First-principles data

Calculations on a surface Si atom (bonded to 4 O; 2.2 Å below the adsorbate-free surface's top heavy atom) beside reacted RuO4 (turned into CH3O4Ru (with CH3 from the slab, on Si)) on non-crystalline SiO2 carrying 4.1 Si-CH3 terminations per nm² of surface (adsorbed at an areal density of 0.69/nm²) with r2SCAN+rVV10 (remark: one small patch, and a learned potential made the glass; other products may be lower) yield a shortest bond length Si-O of 1.60 Å and a longest bond length Si-O of 1.64 Å.